Calculated properties

Q: What does MACE-MPA-0 (machine-learned potential) give for the Siᵢ× defect in tetragonal GeSi₂ in I-4m2 (supercell size: 30 atoms, chemical potential limit: Si-rich)?
A: The formation energy is 2.68 eV.

Q: What does DFT (PBEsol) give for the V_Al× defect (site 1 of 3) in monoclinic ordered Al₀.₇₅Ga₀.₂₅P in Cm (32-atom cell, chemical potentials of the pure elements)?
A: The formation energy is 4.78 eV.

Q: What does DFT (PBE) give for the Sᵢ× defect in triclinic AlGaS₃ in P-1 (30-atom cell, chemical potentials of the pure elements) (remark: doubtful: it includes the strain energy of another functional's geometry)?
A: The formation energy is 2.13 eV.

Q: What does SevenNet-0+D3(BJ) (machine-learned potential) give for the V_S× defect (site 1 of 2) in orthorhombic K₅RbS₆ in Amm2 (36-atom cell, chemical potentials of the pure elements)?
A: The formation energy is 0.95 eV.

Task: estimate the vdW-DF-cx result for the Ti_Si× defect (site 1 of 2) in tetragonal ordered Hf₀.₅Ti₀.₅SiO₄ in I-4m2 (36-atom cell, chemical potentials of the pure elements) (remark: doubtful: it includes the strain energy of another functional's geometry).
Answer: formation energy -0.52 eV

Task: estimate the r²SCAN+D3(BJ) result for a neutral Nb-on-Ti antisite in NbTiS4 in P-6m2 (24-atom cell, from the pure elements) (remark: doubtful: the cells may differ in a second way, such as a distortion that only some of them made, so their differences needn't come from the stated change).
Answer: formation energy 0.65 eV

Task: estimate the DFT (PBEsol) result for the Liᵢ× defect in cubic Li in Im-3m (54-atom cell, chemical potentials of the pure elements) (remark: doubtful).
Answer: formation energy 0.55 eV

Task: estimate the MACE-MPA-0 (machine-learned potential) result for the Cuᵢ× defect in rhombohedral AlBSb₂ in R3m (28-atom cell, chemical potentials of the pure elements).
Answer: formation energy 0.68 eV

Q: What does PBE+D4 give for the Sᵢ× defect in trigonal ordered GaSe₀.₅S₀.₅ in P-3m1 (32-atom cell, chemical potentials of the pure elements) (remark: doubtful: it includes the strain energy of another functional's geometry)?
A: The formation energy is 0.15 eV.

Q: What does DFT (r2SCAN) give for the Hᵢ× defect in rock-salt SbSn in Fm-3m (supercell size: 32 atoms, chemical potential limit: Sb-rich)?
A: The formation energy is 0.89 eV.

Q: What does SevenNet-l3i5 (machine-learned potential) give for the V_B× defect in monoclinic BMgNaO₃ in C2/c (36-atom cell, chemical potentials of the pure elements)?
A: The formation energy is 10.08 eV.

Task: estimate the DFT (r2SCAN) result for the Fe_Ni× defect in cubic Co₃Fe₄Ni in Im-3m (32-atom cell, chemical potentials of the pure elements) (remark: doubtful: it includes the strain energy of another functional's geometry).
Answer: formation energy -0.39 eV

Task: estimate the DFT (PBE) result for the V_O× defect (next to 1 Nb, 1 Ti and 1 W) in orthorhombic NbO₈Ti₂W in Cmmm (24-atom cell, chemical potentials of the pure elements) (remark: doubtful: it includes the strain energy of another functional's geometry).
Answer: formation energy 5.02 eV

Task: estimate the DFT (PBEsol) result for the V_Ge× defect (next to 3 Ge and 1 Sn) in hexagonal ordered Sn₀.₂₅Ge₀.₇₅ in P6₃mc (supercell size: 32 atoms, chemical potential limit: Ge-rich) (remark: doubtful: it includes the strain energy of another functional's geometry).
Answer: formation energy 2.04 eV

Q: What does DFT (PBEsol) give for the V_O× defect (site 4 of 4) in rhombohedral MgO₃Zn₂ in R3 (24-atom cell, chemical potentials of the pure elements)?
A: The formation energy is 3.87 eV.

Task: estimate the SevenNet-0 (machine-learned potential) result for a neutral Si vacancy in B20 CoSi in P213 (32-atom cell, Co-rich).
Answer: formation energy 0.28 eV

Q: What does MACE-MPA-0 (machine-learned potential) give for the V_Ga× defect in rhombohedral GaP in R-3m (supercell size: 28 atoms, chemical potential limit: Ga-rich)?
A: The formation energy is 2.25 eV.

Task: estimate the RPBE+D3 result for the Si_C× defect (site 1 of 2) in trigonal C₅GeSi₆ in P31m (36-atom cell, chemical potentials of the pure elements) (remark: doubtful: it includes the strain energy of another functional's geometry).
Answer: formation energy 2.99 eV

Task: estimate the DFT (r2SCAN) result for a neutral As vacancy (3-fold site) in a sheet of As2Se3 (30-atom cell, Se-rich) (remark: doubtful: it includes the strain energy of another functional's geometry).
Answer: formation energy 1.33 eV

Q: What does SevenNet-0 (machine-learned potential) give for the V_O× defect (site 4 of 4) in monoclinic ordered Ge₀.₇₅Si₀.₂₅O₂ in C2 (24-atom cell, chemical potentials of the pure elements)?
A: The formation energy is 3.46 eV.

Q: What does optB88-vdW give for the V_Si× defect (next to 4 Ge) in orthorhombic ordered Ge₀.₃₇₅Si₀.₆₂₅ in Amm2 (supercell size: 32 atoms, chemical potential limit: Ge-rich) (remark: doubtful: it includes the strain energy of another functional's geometry)?
A: The formation energy is 2.08 eV.

Q: What does SevenNet-l3i5 (machine-learned potential) give for the Ga_Al× defect in rhombohedral AlGaO₃ in R32 (40-atom cell, chemical potentials of the pure elements)?
A: The formation energy is 3.03 eV.

Q: What does DFT (PBEsol) give for the Zrᵢ× defect in monoclinic ordered Hf₀.₅Zr₀.₂₅Ti₀.₂₅O₂ in Pm (24-atom cell, chemical potentials of the pure elements)?
A: The formation energy is 2.58 eV.

Q: What does DFT (PBEsol) give for the V_Ga× defect in tetragonal AgGaS₂ (32-atom cell, chemical potentials of the pure elements)?
A: The formation energy is 4.19 eV.

Task: estimate the r²SCAN+D3(BJ)-ATM result for the V_Cu× defect (site 1 of 2) in tetragonal ordered CuGa₀.₅Al₀.₅Se₂ in I-4 (40-atom cell, chemical potentials of the pure elements) (remark: doubtful: it includes the strain energy of another functional's geometry).
Answer: formation energy 0.42 eV

Q: What does DFT (r2SCAN) give for the Nᵢ× defect in cubic ordered Al₀.₇₅Ga₀.₂₅N in Pm-3m (32-atom cell, chemical potentials of the pure elements) (remark: doubtful: it includes the strain energy of another functional's geometry)?
A: The formation energy is 5.32 eV.

Q: What does MACE-MPA-0 (machine-learned potential) give for the V_Zr× defect in tetragonal ordered ZrGe₀.₅Si₀.₅O₄ in P-4m2 (24-atom cell, chemical potentials of the pure elements)?
A: The formation energy is 16.60 eV.

Task: estimate the DFT (PBEsol) result for the Al_Co× defect in tetragonal AgAl₂Co in P4/mmm (biaxially strained by -2.4% in the (001) plane (ordered-cell indices), supercell of 32 atoms, chemical potentials of the pure elements).
Answer: formation energy 1.85 eV

Q: What does DFT (r2SCAN) give for the Hf_Zr× defect in a sheet of ordered Hf₀.₅Zr₀.₅Se₂ (24-atom cell, chemical potentials of the pure elements)?
A: The formation energy is 0.04 eV.

Task: estimate the DFT-LDA result for a neutral Ge-on-Zn antisite (site 1 of 2) in Zn2SnGeO6 in R3 (40-atom cell, from the pure elements) (remark: doubtful: it includes the strain energy of another functional's geometry).
Answer: formation energy 1.66 eV

Task: estimate the PBE+D3 result for the Se_Sb× defect (site 2 of 3) in monoclinic BiSb₃SeTe₅ in Cm (30-atom cell, chemical potentials of the pure elements) (remark: doubtful: it includes the strain energy of another functional's geometry).
Answer: formation energy 1.22 eV

Task: estimate the PBE+D3(BJ) result for the Fᵢ× defect in cubic MgO in Fm-3m (supercell size: 32 atoms, chemical potential limit: O-rich) (remark: doubtful: it includes the strain energy of another functional's geometry).
Answer: formation energy 2.86 eV